Compound & Symmetry & Case & Theory & Remark & Maximum atom-resolved spin moment [Bohr magnetons] \\
\hline
LuYAl2O6 & Imm2 & Zr substituting for Lu, 1 in 4 & PBE & doubtful & 0.350 \\